Simulation summary

compound, symmetry, system, functional, remark, result
Mo2WVSe5Te3, Pm, at 3 GPa, r2SCAN+D3(BJ), "doubtful: the average over energy may be far from the value at the Fermi level itself, and can even change the other way", density of states within about 0.4 eV of the Fermi level 0.366 states/eV per atom
Mn3Al5, Cmmm, +1.5% biaxial strain in the (001) plane, r2SCAN, -, density of states within about 0.4 eV of the Fermi level 0.378 states/eV per atom; largest spin moment on one atom 3.035 μB
TaNb2Ni2Al7, Cm, +3% uniaxial strain along [010], MS2, -, density of states within about 0.4 eV of the Fermi level 0.607 states/eV per atom
Zr2Cr2CN3, Imm2, no spin, PBEsol, -, density of states within about 0.4 eV of the Fermi level 0.566 states/eV per atom; energy relative to the ferromagnetic start 11.14 meV per Cr atom
Mg2Sn5S5Se2, R3m, -2.4% biaxial strain in the (10-10) plane, r2SCAN, -, "density of states within about 0.4 eV of the Fermi level 0.052 states/eV per atom; energy relative to the unstrained cell 8.832 meV/atom; mean in-plane stress, positive in tension -2.578 GPa"
Mo2S2SeTe, P21/m, -, PBEsol, -, density of states within about 0.4 eV of the Fermi level 0.313 states/eV per atom
Co2AgAl4, R-3m, spins ferromagnetic, r2SCAN-L, -, density of states within about 0.4 eV of the Fermi level 0.521 states/eV per atom; spin polarisation near the Fermi level -27.30 %; largest spin moment on one atom 0.770 μB
ZrW4Se10, P-3m1, -, r2SCAN-L, -, density of states within about 0.4 eV of the Fermi level 0.451 states/eV per atom
Sc8Ru6CoRh, Cmmm, +1.5% uniaxial strain along [010], PBEsol, -, "density of states within about 0.4 eV of the Fermi level 0.788 states/eV per atom; energy relative to the unstrained cell 2.412 meV/atom; uniaxial stress, positive in tension 3.126 GPa"
Ru3Ir2PdNi6, Pmm2, -, HSE06, -, density of states within about 0.4 eV of the Fermi level 0.905 states/eV per atom
ordered WTe1.75S0.25, Pm, -1.5% biaxial strain in the (001) plane, HSE06+D3(BJ), -, density of states within about 0.4 eV of the Fermi level 0.129 states/eV per atom
Nb3Ru5Ir4, Pmmm, on the lattice of Nb3Ru5Co4, r2SCAN+rVV10, -, density of states within about 0.4 eV of the Fermi level 0.687 states/eV per atom